First-principles data

formula; symmetry; case; method; remark; calculated bandgap energy [eV]; measured
chalcopyrite ZnSnP2; -; under biaxial strain of -2% in the (001) plane; GLLB-SC; -; 1.66; unstrained ZnSnP2 (I-42d): band gap 1.45 eV (298 K)
orthorhombic Ti3SiB; Cmcm; -; HSEsol; -; 0.00; -
trigonal Mg2In2O3Te2; P-3m1; -; HSE06+D3(BJ); -; 0.00; -
monoclinic Ti4SnS10; C2/m; under biaxial strain of +1.2% in the (001) plane; rev-vdW-DF2; doubtful: the gap is so narrow that the bands may be crossed or inverted; 0.14; -